First-principles data

Calculations on the AuSn4(010) [Ccce]/RuO2(110) [P42/mnm] interface with r2SCAN+rVV10 yield an interface separation energy of 1.55 J/m2, a shortest nearest-neighbour distance across the interface of 2.14 angstrom and a contact potential difference of -1.29 eV.
With r2SCAN+rVV10, we obtain for Fm-3m Au(100) on I-4 ZnAl2Te4(100) (remark: this method failed a lab check: work of separation) an interface separation energy of 0.966 J/m2.
Calculations on the ZrW2(111) [Fd-3m]/Cu(111) [Fm-3m] interface, fit 2 with r2SCAN+rVV10 yield an interface separation energy of 4.27 J/m2, a shortest nearest-neighbour distance across the interface of 2.51 angstrom and a contact potential difference of 0.292 eV.
With r2SCAN+rVV10, we obtain for the RuSb2(010) [Pnnm]/Bi2O2Se(112) [I4/mmm] interface, fit 2 an interface separation energy of 0.574 J/m2, a shortest nearest-neighbour distance across the interface of 2.62 angstrom and an interface dipole barrier of 0.838 eV.
Calculations on the TlI(010) [Cmcm]/LaAlO3(110) [Pm-3m] interface with r2SCAN+rVV10 yield an interface separation energy of 0.584 J/m2, a shortest nearest-neighbour distance across the interface of 2.53 angstrom and an interface dipole barrier of -0.0671 eV.
Calculations on the In(101) [I4/mmm]/LaMg(100) [Pm-3m] interface with r2SCAN+rVV10 yield an interface separation energy of 1.94 J/m2, a shortest nearest-neighbour distance across the interface of 3.27 angstrom and a contact potential difference of 1.46 eV.
Calculations on the W(110) [Im-3m]/LaMg3(111) [Fm-3m] interface, fit 3 with r2SCAN+rVV10 yield an interface separation energy of 2.80 J/m2, a shortest nearest-neighbour distance across the interface of 2.74 angstrom and a contact potential difference of 1.76 eV.
With r2SCAN+rVV10, we obtain for P63/mmc Ti2AlN(0001) on Fm-3m BaO(100) (remark: this method failed a lab check: work of separation) an interface separation energy of 1.25 J/m2.
With r2SCAN+rVV10, we obtain for the Mo5Si3(101) [I4/mcm]/FeP2(010) [Pnnm] interface (remark: this method failed a lab check: work of separation) an interface separation energy of 3.23 J/m2.
Calculations on Fd-3m CoAl2O4(111) on R-3 MgTiO3(01-12) with r2SCAN+rVV10 yield an interface separation energy of 1.62 J/m2, a shortest nearest-neighbour distance across the interface of 1.77 angstrom and an interface dipole barrier of 2.18 eV.
Calculations on the AlGaN2(100) [Pmc21] [wurtzite (11-20)]/LaTaO4(001) [P21/c] interface with r2SCAN+rVV10 yield an interface separation energy of 1.46 J/m2, a shortest nearest-neighbour distance across the interface of 1.86 angstrom and an interface dipole barrier of 1.80 eV.
With r2SCAN+rVV10, we obtain for Fd-3m LaRh2(100) on Cm AlGa3N4(010) [wurtzite (11-20)] (remark: this method failed a lab check: work of separation) an interface separation energy of 2.47 J/m2.